DFT results

We ran AM05 on CrPt5 (space group P4/mmm) and found that its net moment is 0.13 μB/atom.
When MnGa (space group Pm-3m) is calculated with GGA-PBEsol, the net moment is 0.90 μB/atom.